DFT-r2SCAN predicts that hexagonal WV2P3 (P-62c) has an electronic density of states near the Fermi level (within about 0.4 eV) of 0.446 states/eV per atom.
optB88-vdW gives WMo2N3 (P-3m1) (+2% biaxial strain in the (0001) plane) an electronic density of states near the Fermi level (within about 0.4 eV) of 0.467 states/eV per atom.
DFT-r2SCAN gives monoclinic Hf3WO8 (P2/m) an electronic density of states near the Fermi level (within about 0.4 eV) of 0.421 states/eV per atom.
DFT-r2SCAN gives monoclinic WGeSi (Cm) an electronic density of states near the Fermi level (within about 0.4 eV) of 0.151 states/eV per atom.
DFT-PBE gives cubic SiSe2 (Pa-3) (using the SiS2 cell parameters) an electronic density of states near the Fermi level (within about 0.4 eV) of 0.255 states/eV per atom.
DFT-PBEsol predicts that monoclinic InSn (C2/m) (remark: doubtful: the k-mesh, or the interpolation on it, may be too coarse) has an electronic density of states near the Fermi level (within about 0.4 eV) of 0.481 states/eV per atom.
DFT-PBE gives In4Ga2As3Sb3 (Amm2) an electronic density of states near the Fermi level (within about 0.4 eV) of 0.309 states/eV per atom.
LDA (VWN) gives trigonal Sb4NI (P3m1) an electronic density of states near the Fermi level (within about 0.4 eV) of 0.397 states/eV per atom.
DFT-PBEsol predicts that monoclinic HgCu2Cd2MgO6 (Cm) has an electronic density of states near the Fermi level (within about 0.4 eV) of 0.378 states/eV per atom, a spin polarization around the Fermi energy of -34.57 % and a maximum local spin moment of 0.524 μ_B.
DFT (LDA) gives La3BiAl2O9 (P4/mmm) (remark: doubtful) an electronic density of states near the Fermi level (within about 0.4 eV) of 0.292 states/eV per atom.
GFN1-xTB (tight binding) gives trigonal ReMoW2S8 (P3m1) (-2.4% axial strain in the [11-20] direction) an electronic density of states near the Fermi level (within about 0.4 eV) of 0.284 states/eV per atom.
DFT-PBE predicts that tetragonal VTiO4 (I-4m2) (initial structure: F222) has an electronic density of states near the Fermi level (within about 0.4 eV) of 0.440 states/eV per atom, a spin polarization around the Fermi energy of 88.89 % and a maximum local spin moment of 0.929 μ_B.